Simulation summary

one germanium atom incorporated in MnP-type RhSi at the silicon lattice site 1.4 Å below the (011) surface terminated by silicon, b < a < c setting / r²SCAN+rVV10 on rescaled rev-vdW-DF2 geometries (remark: the same calculation in rev-vdW-DF2 missed its lab check on pure metals) / substitution energy (Ge taken from solid Ge, Si returned to solid Si): 0.61 eV / segregation energy (from the like site 4.2 Å deep, negative if this site is favored): -0.03 eV
Br_Si defect 0.4 Å beneath the Sc-terminated (010) surface of ScSi, axes c < a < b, Br relaxes off the site / rev-vdW-DF2 (remark: this method missed its lab check on pure metals) / substitution energy (Br taken from gaseous HBr minus ½ H2, Si returned to solid Si): -1.42 eV / segregation energy (from the like site 5.4 Å deep, negative if this site is favored): -2.71 eV
substitutional O at the Ti site 3.8 Å below the Si/Ti-terminated Ti5Si3(0001) surface, O shifts off the site during geometry optimization / RPBE on rescaled rev-vdW-DF2 geometries (remark: the same calculation in rev-vdW-DF2 missed its lab check on pure metals) / substitution energy (O taken from gaseous H2O minus H2, Ti returned to solid Ti): 3.00 eV
Ru_Ti defect at a depth of 0.6 Å in Si/Ti-terminated C54-TiSi2(131), lattice parameters a < b < c / RPBE on rescaled rev-vdW-DF2 geometries (remark: the same calculation in rev-vdW-DF2 missed its lab check on pure metals) / substitution energy (Ru taken from solid Ru, Ti returned to solid Ti): -0.31 eV / segregation energy (from the like site 4.6 Å deep, negative if this site is favored): -0.55 eV
iridium in place of an tantalum atom in amorphous Ni50Ta50, unweighted average over sites / r2SCAN (remark: not checked against measurements; a learned potential made the glass; only 2 sites gave a value) / substitution energy (against bulk Ir and bulk Ta): -1.16 eV
As in place of one Si atom in the top plane of the Si-terminated tetragonal MoSi2(112) surface / BEEF-vdW on rescaled rev-vdW-DF2 geometries (remark: the same calculation in rev-vdW-DF2 missed its lab check on pure metals) / substitution energy (As taken from gaseous AsH3 minus 3/2 H2, Si returned to solid Si): -1.27 eV / segregation energy (from the like site 4.4 Å deep, negative if this site is favored): -1.28 eV
Sc_Ir defect 2.2 Å below the Ir(111) surface / r²SCAN+rVV10 on rescaled rev-vdW-DF2 geometries (remark: the same calculation in rev-vdW-DF2 missed its lab check on pure metals) / substitution energy (Sc taken from solid Sc, Ir returned to solid Ir): -2.96 eV / segregation energy (from the like site 4.4 Å deep, negative if this site is favored): -0.73 eV
single Sb-for-Ni substitution 0.5 Å under the mixed Ni–Si termination of NiSi(111), b < a < c setting / rev-vdW-DF2 (remark: this method missed its lab check on pure metals; a host atom moved far off its site; metastable, as the impurity lies lower away from the site) / substitution energy (Sb taken from gaseous SbH3 minus 3/2 H2, Ni returned to ferromagnetic solid Ni): -0.55 eV
one Zn-for-Si substitution 1.5 Å deep in IrSi(011) with Si termination, b < a < c setting / r²SCAN+rVV10 on rescaled rev-vdW-DF2 geometries (remark: the same calculation in rev-vdW-DF2 missed its lab check on pure metals) / substitution energy (Zn taken from solid Zn, Si returned to solid Si): 1.83 eV / segregation energy (from the like site 4.5 Å deep, negative if this site is favored): 0.08 eV
W in place of one Zr atom 1.1 Å below the Si-terminated ZrSi2(021) surface, axes c < a < b / rev-vdW-DF2 (remark: this method missed its lab check on pure metals) / substitution energy (W taken from solid W, Zr returned to solid Zr): 1.76 eV / segregation energy (from the like site 4.6 Å deep, negative if this site is favored): -0.62 eV
As_Mo defect 1.5 Å beneath the Si-terminated (110) surface of Mo3Si, As shifts off the site during geometry optimization / RPBE on rescaled rev-vdW-DF2 geometries (remark: the same calculation in rev-vdW-DF2 missed its lab check on pure metals) / substitution energy (As taken from gaseous AsH3 minus 3/2 H2, Mo returned to solid Mo): 0.25 eV / segregation energy (from the like site 4.1 Å deep, negative if this site is favored): -1.17 eV
I_Si in NbSi2(10-12) (Si-terminated, top-plane site), I shifts off the site during geometry optimization / RPBE on rescaled rev-vdW-DF2 geometries (remark: the same calculation in rev-vdW-DF2 missed its lab check on pure metals) / substitution energy (I taken from gaseous HI minus ½ H2, Si returned to solid Si): -0.75 eV / segregation energy (from the like site 4.1 Å deep, negative if this site is favored): -4.46 eV
In in place of one Co atom in the top plane of the ferromagnetic Co(0001) surface, In shifts off the site during geometry optimization / rev-vdW-DF2 (remark: this method missed its lab check on pure metals) / substitution energy (In taken from gaseous InH3 minus 3/2 H2, Co returned to ferromagnetic solid Co): -3.00 eV / segregation energy (from the like site 4.0 Å deep, negative if this site is favored): -2.05 eV
copper replacing one host atom in the outermost plane of the molybdenum (111) surface / rev-vdW-DF2 (remark: this method missed its lab check on pure metals) / substitution energy (Cu taken from solid Cu, Mo returned to solid Mo): -0.27 eV
substitutional Mo at the Rh site 2.3 Å below the Al/Rh-terminated RhAl(110) surface / BEEF-vdW on rescaled rev-vdW-DF2 geometries (remark: the same calculation in rev-vdW-DF2 missed its lab check on pure metals) / substitution energy (Mo taken from solid Mo, Rh returned to solid Rh): 2.83 eV / segregation energy (from the like site 4.3 Å deep, negative if this site is favored): 0.29 eV
Ru in place of one Ni atom 4.2 Å below the Al/Ni-terminated NiAl(110) surface / BEEF-vdW on rescaled rev-vdW-DF2 geometries (remark: the same calculation in rev-vdW-DF2 missed its lab check on pure metals) / substitution energy (Ru taken from solid Ru, Ni returned to ferromagnetic solid Ni): -0.05 eV
scandium replacing one host atom in the outermost plane of the ruthenium (0001) surface / BEEF-vdW on rescaled rev-vdW-DF2 geometries (remark: the same calculation in rev-vdW-DF2 missed its lab check on pure metals) / substitution energy (Sc taken from solid Sc, Ru returned to solid Ru): -1.66 eV / segregation energy (from the like site 4.2 Å deep, negative if this site is favored): -1.38 eV
Ta_Rh defect 4.3 Å below the Rh(111) surface / rev-vdW-DF2 (remark: this method missed its lab check on pure metals) / substitution energy (Ta taken from solid Ta, Rh returned to solid Rh): -2.08 eV
Mo_Ta defect 4.6 Å below the Ta(110) surface / RPBE on rescaled rev-vdW-DF2 geometries (remark: the same calculation in rev-vdW-DF2 missed its lab check on pure metals) / substitution energy (Mo taken from solid Mo, Ta returned to solid Ta): -0.37 eV
substitutional Mg at the Sc site 0.2 Å below the Al/Sc-terminated Al3Sc(111) surface / rev-vdW-DF2 (remark: this method missed its lab check on pure metals) / substitution energy (Mg taken from solid Mg, Sc returned to solid Sc): 1.32 eV / segregation energy (from the like site 4.9 Å deep, negative if this site is favored): -0.84 eV
one As-for-Si substitution 1.9 Å deep in TaSi2(10-12) with Si termination / BEEF-vdW on rescaled rev-vdW-DF2 geometries (remark: the same calculation in rev-vdW-DF2 missed its lab check on pure metals) / substitution energy (As taken from gaseous AsH3 minus 3/2 H2, Si returned to solid Si): -0.26 eV / segregation energy (from the like site 4.2 Å deep, negative if this site is favored): -0.14 eV
silicon replacing one host atom in the outermost plane of the copper (100) surface / BEEF-vdW on rescaled rev-vdW-DF2 geometries (remark: the same calculation in rev-vdW-DF2 missed its lab check on pure metals) / substitution energy (Si taken from solid Si, Cu returned to solid Cu): -0.23 eV / segregation energy (from the like site 5.4 Å deep, negative if this site is favored): -0.03 eV
one In-for-Si substitution 1.9 Å deep in PtSi(011) with Si termination, b < a < c setting / r²SCAN+rVV10 on rescaled rev-vdW-DF2 geometries (remark: the same calculation in rev-vdW-DF2 missed its lab check on pure metals) / substitution energy (In taken from gaseous InH3 minus 3/2 H2, Si returned to solid Si): -1.26 eV / segregation energy (from the like site 5.1 Å deep, negative if this site is favored): 0.25 eV
B occupying a single Ru vacancy in CsCl-type RuSi, 2.2 Å below the mixed Ru–Si termination of the (110) surface, B shifts off the site during geometry optimization / rev-vdW-DF2 (remark: this method missed its lab check on pure metals) / substitution energy (B taken from gaseous BH3 minus 3/2 H2, Ru returned to solid Ru): 1.67 eV / segregation energy (from the like site 4.2 Å deep, negative if this site is favored): -1.01 eV
rhenium in place of an tantalum atom in amorphous Ru50Ta50, unweighted average over sites / RPBE on r²SCAN geometries (remark: not checked against measurements; a learned potential made the glass; only 2 sites gave a value) / substitution energy (against bulk Re and bulk Ta): 0.55 eV
one As-for-Al substitution 1.1 Å deep in Al3Ta(110) with Al termination / rev-vdW-DF2 (remark: this method missed its lab check on pure metals) / substitution energy (As taken from gaseous AsH3 minus 3/2 H2, Al returned to solid Al): -0.34 eV / segregation energy (from the like site 4.0 Å deep, negative if this site is favored): -0.41 eV
substitutional Sb at the Ir site 0.3 Å below the Al/Ir-terminated IrAl(110) surface, Sb shifts off the site during geometry optimization / BEEF-vdW on rescaled rev-vdW-DF2 geometries (remark: the same calculation in rev-vdW-DF2 missed its lab check on pure metals) / substitution energy (Sb taken from gaseous SbH3 minus 3/2 H2, Ir returned to solid Ir): -0.46 eV / segregation energy (from the like site 4.4 Å deep, negative if this site is favored): -3.86 eV
Cl_Ni in FM Ni(100) (site depth 3.4 Å) / BEEF-vdW on rescaled rev-vdW-DF2 geometries (remark: the same calculation in rev-vdW-DF2 missed its lab check on pure metals) / substitution energy (Cl taken from gaseous HCl minus ½ H2, Ni returned to ferromagnetic solid Ni): 3.05 eV / segregation energy (from the like site 5.2 Å deep, negative if this site is favored): 0.01 eV
Ag_Co defect 0.7 Å beneath the Si-terminated (111) surface of CoSi2, Ag shifts off the site during geometry optimization / r²SCAN+rVV10 on rescaled rev-vdW-DF2 geometries (remark: the same calculation in rev-vdW-DF2 missed its lab check on pure metals; the thin clean slab is slightly more stable with its upper planes slid) / substitution energy (Ag taken from solid Ag, Co returned to ferromagnetic solid Co): 1.71 eV / segregation energy (from the like site 3.8 Å deep, negative if this site is favored): -1.10 eV
Hf in place of one Pd atom 4.5 Å below the Pd(111) surface / rev-vdW-DF2 (remark: this method missed its lab check on pure metals) / substitution energy (Hf taken from solid Hf, Pd returned to solid Pd): -4.21 eV
one As-for-Al substitution 2.8 Å deep in RuAl(100) with Al termination / BEEF-vdW on rescaled rev-vdW-DF2 geometries (remark: the same calculation in rev-vdW-DF2 missed its lab check on pure metals) / substitution energy (As taken from gaseous AsH3 minus 3/2 H2, Al returned to solid Al): 0.29 eV / segregation energy (from the like site 5.8 Å deep, negative if this site is favored): 0.31 eV
platinum in place of an tungsten atom in amorphous W2N, unweighted average over sites / RPBE on r²SCAN geometries (remark: not checked against measurements; a learned potential made the glass) / substitution energy (against bulk Pt and bulk W): -0.50 eV